At the r2SCAN meta-GGA level, Hf2V3Si4 (P2_1/c) shows a D(EF) with spin-orbit interaction of 0.46 per eV per atom and a cohesive energy with SOC of 5.75 eV per atom.
At the r²SCAN+rVV10 level, Ca9Sb3N2 (P-3m1) shows a D(EF) with spin-orbit interaction of 0.20 per eV per atom.
At the r2SCAN meta-GGA level, LaPt4ZnAl2 (R-3m) shows a D(EF) with spin-orbit interaction of 0.36 per eV per atom and a cohesive energy with SOC of 5.14 eV per atom.
At the r2SCAN meta-GGA level, BaMgSn2 (Pnma) shows a D(EF) with spin-orbit interaction of 0.16 per eV per atom.
According to r2SCAN meta-GGA, AcMnPtO6 (P312) has a D(EF) with spin-orbit interaction of 0.27 per eV per atom.
According to r2SCAN meta-GGA, L12 HfRh3 has a D(EF) with spin-orbit interaction of 0.82 per eV per atom and a cohesive energy with SOC of 6.23 eV per atom.
At the r2SCAN meta-GGA level, CaMg2Au6 (Immm) shows a D(EF) with spin-orbit interaction of 0.35 per eV per atom.
According to r²SCAN+rVV10, Y8RhGe3Te4 (R-3m) has a D(EF) with spin-orbit interaction of 0.44 per eV per atom.
At the r2SCAN meta-GGA level, ZrWAl (R-3m) shows a D(EF) with spin-orbit interaction of 0.56 per eV per atom and a cohesive energy with SOC of 5.90 eV per atom.
According to r2SCAN meta-GGA, Lu5Sn3 (P6_3/mcm) has a D(EF) with spin-orbit interaction of 0.50 per eV per atom.
According to r2SCAN meta-GGA, Hf2ZrBi (P21/m) has a D(EF) with spin-orbit interaction of 0.82 per eV per atom.
According to r2SCAN meta-GGA, ScMg8Au6 (R-3) has a D(EF) with spin-orbit interaction of 0.40 per eV per atom.
At the r2SCAN meta-GGA level, Fe5Rh2Pt5 (C2/m) shows a D(EF) with spin-orbit interaction of 0.70 per eV per atom and a cohesive energy with SOC of 5.14 eV per atom.
At the r2SCAN meta-GGA level, Ti6MnIr5 (Cmmm) shows a D(EF) with spin-orbit interaction of 0.73 per eV per atom and a cohesive energy with SOC of 6.07 eV per atom.
At the r2SCAN meta-GGA level, MnPt2Cu3 (Fddd) shows a D(EF) with spin-orbit interaction of 0.35 per eV per atom and a cohesive energy with SOC of 4.47 eV per atom.
According to r2SCAN meta-GGA, MnPtCu4 (C2/m) has a D(EF) with spin-orbit interaction of 0.35 per eV per atom and a cohesive energy with SOC of 4.14 eV per atom.